{"compound": "clean (110)-oriented copper surface", "system": "recoil ejection of Cu from the surface, kick along the outward normal to the Cu atom, which has 7 Cu-Cu bonds to the surface and is outermost, 0.72 nm² cell at 0 K, one trajectory after a recoil of 4.723 eV", "method": "r2SCAN molecular dynamics", "rise of the Cu (at 154.33 fs) [Å]": 3.52}